Simulation summary

Task: estimate the r2SCAN meta-GGA result for Mn–B metallic glass (75 at.% Mn and 25 at.% B) (remark: a learned potential made the glass).
Answer: constant-volume specific heat (harmonic approximation, 100 K) 0.247 kJ/(kg K), constant-volume specific heat (harmonic approximation, 150 K) 0.353 kJ/(kg K), constant-volume specific heat (harmonic approximation, 200 K) 0.417 kJ/(kg K), constant-volume specific heat (harmonic approximation, 250 K) 0.458 kJ/(kg K), constant-volume specific heat (harmonic approximation, 300 K) 0.485 kJ/(kg K) and constant-volume specific heat (harmonic approximation, 400 K) 0.517 kJ/(kg K)

Task: estimate the r²SCAN+rVV10 result for a-Al0.77Hf0.17Sr0.06O1.56 (remark: a learned potential made the glass).
Answer: average Born dynamical charge of aluminum 2.82 e, average Born dynamical charge of hafnium 4.50 e, average Born dynamical charge of oxygen -1.99 e and average Born dynamical charge of strontium 2.51 e

Task: estimate the r²SCAN+rVV10 result for amorphous Hf59La32Sr9 oxynitride with 30% N (remark: a learned potential made the glass).
Answer: κ_min (Cahill-Pohl, 300 K) 0.75 W/m-K, high-T Cahill-Watson-Pohl minimum thermal conductivity 0.82 W/m-K, longitudinal speed of sound 4.44 km s⁻¹ and transverse sound speed cT 2.27 km s⁻¹

Task: estimate the r²SCAN+rVV10 result for a-Hf0.75Nb0.25O2.12 (remark: a learned potential made the glass).
Answer: κ_min (Cahill-Pohl, 300 K) 0.93 W/m-K, high-T Cahill-Watson-Pohl minimum thermal conductivity 1.0 W/m-K, longitudinal speed of sound 4.80 km s⁻¹ and transverse sound speed cT 2.50 km s⁻¹

Task: estimate the r²SCAN+rVV10 result for amorphous Sb2Se3 (remark: a learned potential made the glass).
Answer: constant-volume specific heat (harmonic approximation, 100 K) 0.200 kJ/(kg K), constant-volume specific heat (harmonic approximation, 150 K) 0.229 kJ/(kg K), constant-volume specific heat (harmonic approximation, 200 K) 0.241 kJ/(kg K), constant-volume specific heat (harmonic approximation, 250 K) 0.247 kJ/(kg K), constant-volume specific heat (harmonic approximation, 300 K) 0.251 kJ/(kg K) and constant-volume specific heat (harmonic approximation, 400 K) 0.255 kJ/(kg K)

Q: What does r²SCAN+rVV10 give for a-Hf0.7Te0.3O2 (remark: a learned potential made the glass; this method failed its lab check; its conductivities tend to be low)?
A: The κAF at 600 K is 0.821 W/m-K.

Task: estimate the r²SCAN+rVV10 result for a-Ta0.59Al0.28Bi0.13O2.09 (remark: a learned potential made the glass).
Answer: density ρ 6.70 g/cm³

Q: What does r2SCAN meta-GGA give for Zr0.51Ca0.28Ti0.16P0.05 metallic glass (remark: a learned potential made the glass; the alloy has partly unmixed; not converged)?
A: The thermopower at 300 K is 0.0 μV/K.